{"compound": "AuPdSn2", "system": "(11-20) film, about 8 Å thick, with In for the outermost Sn", "method": "r²SCAN", "work function [eV]": 4.23}
{"compound": "SrCa3Sc2Ru2O12", "space_group": "R3", "method": "SevenNet-l3i5 (machine-learned potential)", "volume [Å³ per atom]": 12.6}
{"compound": "Mo2SeTe3", "space_group": "P3m1", "system": "neutral point defect V_{Se}, calculated in a cell of 24 atoms", "method": "rev-vdW-DF2", "net spin moment of the cell [μB]": 0.010, "largest spin moment on one atom [μB]": 0.003}
{"compound": "Cu", "space_group": "Fm-3m", "system": "(110) surface, 5.1 Å film", "method": "PBEsol", "work function [eV]": 4.53, "experimental value": "work function = 4.7 eV (fcc, (110) face)"}